Calculations on the initial uptake of bis(ethylcyclopentadienyl)ruthenium after the inhibitor (dimethylamino)trimethylsilane (100 Pa; a layer with a one-molecule gap in each cell wherever it stays, which leaves SiOCH with none) on bare Mo(110) surface versus a methylated amorphous SiO₂ surface used to model SiOCH, with 2.8 Si-CH₃ and 1.4 OH per nm² (under 10 Pa of precursor) with transition-state theory on rev-vdW-DF2//r2SCAN+rVV10 (no better than guessing on published processes) (remark: this method missed its lab check on sticking probabilities; first steps on ideal surfaces, not a film's selectivity; one patch of a glass that a learned potential made; the slab may have a lower form; this approach missed its lab check on selectivity; uptake on Mo(110) may be too high; uptake on SiOCH may be too high) yield a log10 of the ratio of the uptake rate on Mo(110) to that on SiOCH at 250 °C of 17.8 and a log10 of the ratio of the uptake rate on Mo(110) to that on SiOCH at 350 °C of 15.0.